## clean (11-20)-oriented AlN surface, reaction C3H8(g) → CH(CH3)2* + H* (dissociative adsorption; CH(CH3)2 goes to the Al atom and H to the N atom) at two bonded surface atoms (bare Al and bare N), lateral cell size 1.07 nm²
r2SCAN+rVV10 results
remark: not checked against measurements
binding energy of the reactant to the surface (negative if bound): -0.57 eV
product energy relative to the isolated reactants: -0.62 eV

## wurtzite BeO (space group P63mc), vacancy of O, net spin 0 μB at charge +2 and 1 μB at charge +1
r2SCAN + one-dimensional multiphonon theory with HSE06 coupling results
remark: such values missed their lab check badly, and real capture can be far faster
direct MPE hole capture cross section at 300 K (initial charge +1): 6e-22 cm²

## Hf0.75Zr0.25O2 with the monoclinic P21/c structure, Ba acceptors on 6.25% of the cation sublattice, O-site vacancies (3.12%) providing charge compensation, fully relaxed, single Hf23Zr7Ba2O62 SQS
r2SCAN+rVV10 results
mean net Bader charge of Ba: 1.54 e
mean net Bader charge of Hf: 2.71 e
mean net Bader charge of Zr: 2.66 e
mean net Bader charge of O: -1.36 e

## wurtzite zinc oxide (space group P63mc, No. 186), bromine-for-oxygen substitution, +1 charge state, 1 × 10²⁰ defects per cm³, excluding scattering by free carriers, isotropic average
PBEsol (partly with r2SCAN force constants) + T-matrix and Boltzmann transport results
remark: the same calculation in r2SCAN missed its lab check on dopants that give free carriers
κL (300 K, defect mass perturbation only): 40.0 W/(m·K)